Calculated properties

Formula	Space group	Method	Minimum optical phonon frequency ω_min at the Γ point (imaginary modes negative) [cm⁻¹]
W2MoSi6	C222, orthorhombic	LDA	157.5